DFT results

hexagonal Sc$_{3}$ZnGa$_{3}$Ge$_{2}$ (P$\bar{6}$2m, no. 189) / DFT (LDA) / average DOS within approximately ±0.2 eV of the Fermi level 0.470 states/eV per atom
(110) tetragonal Ti$_{4}$MoCo$_{3}$ surface (P4/mmm, no. 123), 8.5 Å thick film / r2SCAN+rVV10 / average DOS within approximately ±0.2 eV of the Fermi level 0.748 states/eV per atom
(0001) hexagonal Ni$_{2}$Sn$_{3}$ surface (P6$_{3}$/mmc, no. 194), 12.4 Å thick film / DFT-r2SCAN (remark: doubtful) / average DOS within approximately ±0.2 eV of the Fermi level 0.463 states/eV per atom
MnFe7 (I4/mmm) / BEEF-vdW / average DOS within approximately ±0.2 eV of the Fermi level 0.845 states/eV per atom / spin polarization ratio near the Fermi energy 38.02 % / highest spin magnetic moment among all atomic sites 2.320 μB
(100) monoclinic TiPd$_{2}$Au$_{4}$ surface (C2/m, no. 12), 13.5 Å thick film / DFT-PBEsol / average DOS within approximately ±0.2 eV of the Fermi level 0.581 states/eV per atom
(101) tetragonal Sc$_{5}$In$_{4}$Ga surface (P4/mmm, no. 123), 9.4 Å thick film / HSEsol (remark: doubtful) / average DOS within approximately ±0.2 eV of the Fermi level 0.537 states/eV per atom
(101) tetragonal Hf$_{2}$PdH$_{2}$ surface (I4/mmm, no. 139), 12.2 Å thick film / rev-vdW-DF2 / average DOS within approximately ±0.2 eV of the Fermi level 0.628 states/eV per atom
(100) orthorhombic Co$_{3}$Ni surface (Pmmn, no. 59), 7.9 Å thick film / DFT-r2SCAN / average DOS within approximately ±0.2 eV of the Fermi level 0.797 states/eV per atom / spin polarization ratio near the Fermi energy -67.63 % / highest spin magnetic moment among all atomic sites 1.923 μB